With DFT (r2SCAN), we obtain for a neutral Si vacancy (site 1 of 5) in SnSi5 [P21/m] (24-atom cell) an average nearest-neighbor outward relaxation at the defect site of -0.433 Å and a largest displacement magnitude among host-lattice atoms of 0.741 Å.
With rev-vdW-DF2, we obtain for a 2D sheet of GeSb₂Se₂Te₂ [R3m] (1 ML) a nearest-neighbor distance averaged over all atoms of 2.872 Å, a thickness between the outermost atoms of 10.98 Å and a unit-cell parameter a of 4.112 Å.
With DFT-LDA, we obtain for AsGaInSb [R3m] a mean atomic volume of 27.6 Å³/atom.
With r²SCAN+rVV10, we obtain for neutral Hᵢ in Al₆NbTi [C2/m] (24-atom supercell, referenced to the pure elements) an E_f of 0.18 eV.
Calculations on a (110) slab of AlO₄Ta [I4₁md] (9.2 Å thick layer) with HSE06@PBE yield a calculated direct band gap of 4.965 eV.
Calculations on a (010) slab of Ta₂W₃ [Fmmm] (9.1 Å thick layer) with DFT (PBEsol) yield a nearest-neighbor distance averaged over all atoms of 2.719 Å, a slab thickness between the outermost nuclei of 6.901 Å and a minimum interatomic distance of 2.688 Å.
Calculations on Ge₃Si [C2/m] with SevenNet-l3i5 (machine-learned potential) yield a mean atomic volume of 22.9 Å³/atom.
Calculations on Br₂Cl₃Cs₂IPb₂ [Pmm2] with DFT (r2SCAN) yield an enthalpy of formation of -1.62 eV atom⁻¹.
Calculations on a (112̄0) slab of C₂TaZr [R3̄m] (4.8 Å thick layer) with DFT-LDA (remark: doubtful: it includes the strain energy of another functional's geometry) yield a specific surface energy of 4.01 J/m2.
Calculations on a neutral Si vacancy (site 1 of 4) in Ti4PtNi3Si4 [Pm] (24-atom cell, from the pure elements) with DFT (PBEsol) yield an E_f of 4.07 eV.
With PET-OMat-S (machine-learned potential), we obtain for Al5InGa2P2As6 [Pm] a mean atomic volume of 23.5 Å³/atom.
Calculations on a 2D sheet of STeW [C2/m] (1 ML) with HSE06@PBE yield an electron affinity χ of 3.16 eV.
Calculations on a (110) slab of CsI (approx. thickness 10 Å, K instead of the outermost Cs) with DFT (r2SCAN) yield an E_vac − E_VBM of 5.45 eV.
Calculations on C(N) (site 2 of 4) in GeN₄Si₂ [P2₁/m] (site fraction 1/16) with PBE+D3 yield a calculated largest gap near EF of 2.570 eV and a calculated electronic gap between occupied and empty levels of 0.670 eV.
With DFT (PBE), we obtain for a (110) slab of Co₂CrSi [Fm3̄m] (8.0 Å thick layer) a work function of 4.73 eV.
With HSE06@PBE, we obtain for neutral Va(Ge) in a sheet of GeS (32 atoms per supercell) a calculated largest gap near EF of 2.042 eV and a calculated electronic gap between occupied and empty levels of 0.622 eV.
Calculations on Cr-site vanadium in CrMoN₄W₂ [P3̄m1] (site fraction 1/4) with DFT-LDA (remark: doubtful) yield a substitution energy of -1.39 eV.
Calculations on Ge(Ga) in GaSiV₆ [Pm3̄] (site fraction 1/4) with DFT (PBE) (remark: doubtful) yield a N(E) within ~0.4 eV of EF of 1.248 states/eV per atom.
With DFT (PBE), we obtain for a (100) slab of SiTi [Cmmm] (9.0 Å thick layer) a N(E) within ~0.2 eV of EF of 0.763 states/eV per atom.
With EAM (force field), we obtain for CoPtNi [P3m1] a frequency of the lowest Γ-point optical mode (negative values denote imaginary frequencies) of 82.12 cm-1.
Calculations on a (112̄0) slab of AlAsGaSb [P3m1] (8.4 Å thick layer) with DFT-LDA (remark: doubtful: it includes the strain energy of another functional's geometry) yield a specific surface energy of 0.58 J/m2.
With DFT (PBEsol), we obtain for neutral Va(Bi) in a sheet of BiSbSe₃ (35-atom supercell, referenced to the pure elements) an E_f of 2.97 eV.
Calculations on the (100) surface of NaAlGe [P4/nmm] (6.3 Å film) with MS2 yield a calculated VBM–CBM gap of 0.00 eV.
Calculations on Hf3ZrN4 [C2/m] with DFT (r2SCAN) yield a N(E) within ~0.2 eV of EF of 0.302 states/eV per atom.
With DFT-LDA, we obtain for a (110) slab of BiGa (thickness ≈ 9 Å) an electron affinity χ of 4.23 eV.
Calculations on In substituting for Sn (site 2 of 2) in MgZnSn2O6 [R3] (1 in 8) with DFT (PBEsol) yield a calculated largest gap near EF of 1.768 eV and a calculated electronic gap between occupied and empty levels of 0.000 eV.
With DFT-LDA, we obtain for CGeSi₂ [P4̄m2] (remark: doubtful: the cell and its end members may not have kept one structure) an alloy formation enthalpy from the F4̄3m parent compounds SiGe and SiC of 413.9 meV/atom.
Calculations on neutral Va(Al) in AlAsGa₃P₃ [P3m1] (32 atoms per supercell) with DFT-LDA (remark: doubtful: the moment doesn't fit the electron count, so bands are partly filled on this k-mesh) yield a M_tot per cell of 0.658 μ_B and a maximum local spin moment of 0.226 μ_B.
With PET-MAD-S 1.6 (machine-learned potential), we obtain for the (010) surface of NbMo5 [Cmmm] (8.9 Å film) a specific surface energy of 2.83 J/m2.
With DFT-LDA, we obtain for ScTaO4 [Cmmm] a mean atomic volume of 11.5 Å³/atom.
With DFT (PBE), we obtain for a (100) slab of CoNiPd [I4mm] (5.3 Å thick layer) a nearest-neighbor distance averaged over all atoms of 2.417 Å, a slab thickness between the outermost nuclei of 3.813 Å and a minimum interatomic distance of 2.263 Å.
Calculations on In2GaAl3P6 [Cm] with DFT (PBE) yield a direction-averaged hole mass mh (harmonic mean) of 0.257 mₑ, an arithmetic mean of the Voigt and Reuss shear moduli of 41.42 GPa, an isotropic Young's modulus in the Voigt–Reuss–Hill (VRH) scheme of 104.5 GPa, a maximum zone-centre phonon frequency ω_max of the modelled cell of 408.9 cm-1, an alloy formation enthalpy from the R3m parent compounds GaAlP₂ and InAlP₂ of -1.228 meV/atom and a polycrystalline Poisson's ratio ν (Hill average) of 0.262.